Compound; Space group; Case; Functional; Result
TiGeO4; I41md; temperature: 300, grain: 20; Boltzmann equation in r2SCAN; "isotropic average of the lattice thermal conductivity tensor at 300 K (Boltzmann transport, r2SCAN meta-GGA) 7.47 W/m·K; lattice contribution to the thermal conductivity along the least conducting axis at 300 K, calculated by solving the BTE with the r²SCAN functional 6.86 W/m·K; highest-to-lowest directional ratio of lattice thermal conductivity κl at 300 K obtained by solving the BTE with r2SCAN force constants 1.13; mean phonon Γ/ω at 300 K (r2SCAN BTE) 3.98 %; ratio of coherence conductivity κc to total lattice thermal conductivity κL at 300 K (BTE with the r2SCAN functional) 13.38 %; r2SCAN orientationally averaged lattice thermal conductivity κ_lat for 20 nm grains at 300 K 4.55 W/m·K"
MgPr₂GeO₆; P2₁/c; temperature: 300, grain: 20; Boltzmann equation in r2SCAN; "isotropic average of the lattice thermal conductivity tensor at 300 K (Boltzmann transport, r2SCAN meta-GGA) 5.66 W/m·K; lattice contribution to the thermal conductivity along the least conducting axis at 300 K, calculated by solving the BTE with the r²SCAN functional 4.96 W/m·K; highest-to-lowest directional ratio of lattice thermal conductivity κl at 300 K obtained by solving the BTE with r2SCAN force constants 1.34; mean phonon Γ/ω at 300 K (r2SCAN BTE) 2.40 %; ratio of coherence conductivity κc to total lattice thermal conductivity κL at 300 K (BTE with the r2SCAN functional) 8.00 %; r2SCAN orientationally averaged lattice thermal conductivity κ_lat for 20 nm grains at 300 K 2.15 W/m·K"
Rb2Sn2S3; P21/c; temperature: 300; Boltzmann equation in r2SCAN+rVV10; "isotropic average of the lattice thermal conductivity tensor at 300 K (Boltzmann transport, r2SCAN meta-GGA) 0.44 W/m·K; lattice contribution to the thermal conductivity along the least conducting axis at 300 K, calculated by solving the BTE with the r²SCAN functional 0.34 W/m·K; highest-to-lowest directional ratio of lattice thermal conductivity κl at 300 K obtained by solving the BTE with r2SCAN force constants 1.74; mean phonon Γ/ω at 300 K (r2SCAN BTE) 5.15 %; ratio of coherence conductivity κc to total lattice thermal conductivity κL at 300 K (BTE with the r2SCAN functional) 38.21 %"
SnCa₃Se₄; R-3m; temperature: 300; Boltzmann equation in r2SCAN; "isotropic average of the lattice thermal conductivity tensor at 300 K (Boltzmann transport, r2SCAN meta-GGA) 1.60 W/m·K; lattice contribution to the thermal conductivity along the least conducting axis at 300 K, calculated by solving the BTE with the r²SCAN functional 1.38 W/m·K; highest-to-lowest directional ratio of lattice thermal conductivity κl at 300 K obtained by solving the BTE with r2SCAN force constants 1.24; mean phonon Γ/ω at 300 K (r2SCAN BTE) 4.80 %; ratio of coherence conductivity κc to total lattice thermal conductivity κL at 300 K (BTE with the r2SCAN functional) 18.34 %"
SnGa₄Sb₂Te; I-4; temperature: 300; Boltzmann equation in r2SCAN+rVV10; "isotropic average of the lattice thermal conductivity tensor at 300 K (Boltzmann transport, r2SCAN meta-GGA) 12.99 W/m·K; lattice contribution to the thermal conductivity along the least conducting axis at 300 K, calculated by solving the BTE with the r²SCAN functional 12.31 W/m·K; highest-to-lowest directional ratio of lattice thermal conductivity κl at 300 K obtained by solving the BTE with r2SCAN force constants 1.08; mean phonon Γ/ω at 300 K (r2SCAN BTE) 0.78 %; ratio of coherence conductivity κc to total lattice thermal conductivity κL at 300 K (BTE with the r2SCAN functional) 1.11 %"
Sc₂GeTe₄; C2/m; temperature: 300; Boltzmann equation in r2SCAN; "isotropic average of the lattice thermal conductivity tensor at 300 K (Boltzmann transport, r2SCAN meta-GGA) 0.97 W/m·K; lattice thermal conductivity along the least conductive direction at 300 K (r2SCAN) 0.70 W/m·K; highest-to-lowest directional ratio of lattice thermal conductivity κl at 300 K obtained by solving the BTE with r2SCAN force constants 1.81; mean phonon Γ/ω at 300 K (r2SCAN BTE) 7.60 %; ratio of coherence conductivity κc to total lattice thermal conductivity κL at 300 K (BTE with the r2SCAN functional) 21.10 %"
ZrSeS; P-3m1; temperature: 300; Boltzmann equation in r2SCAN+rVV10; "isotropic average of the lattice thermal conductivity tensor at 300 K (Boltzmann transport, r2SCAN meta-GGA) 8.98 W/m·K; lattice contribution to the thermal conductivity along the least conducting axis at 300 K, calculated by solving the BTE with the r²SCAN functional 1.53 W/m·K; ratio of the largest to the smallest principal lattice thermal conductivity at 300 K in r2SCAN with van der Waals interactions 8.3; mean phonon Γ/ω (r2SCAN+vdW, 300 K) 3.1 %; ratio of coherence conductivity κc to total lattice thermal conductivity κL at 300 K (BTE with the r2SCAN functional) 1.27 %"
Zn4TeSe3; I-42m; temperature: 300; Boltzmann equation in r2SCAN; "isotropic average of the lattice thermal conductivity tensor at 300 K (Boltzmann transport, r2SCAN meta-GGA) 12.66 W/m·K; lattice contribution to the thermal conductivity along the least conducting axis at 300 K, calculated by solving the BTE with the r²SCAN functional 12.52 W/m·K; highest-to-lowest directional ratio of lattice thermal conductivity κl at 300 K obtained by solving the BTE with r2SCAN force constants 1.02; average frequency-normalised phonon broadening at 300 K at the r2SCAN level 1.0 %; ratio of coherence conductivity κc to total lattice thermal conductivity κL at 300 K (BTE with the r2SCAN functional) 1.25 %"